According to PBEsol, CdMg₃SSeTe₂ (space group Pmm2, No. 25) has a bulk modulus K of 44 GPa.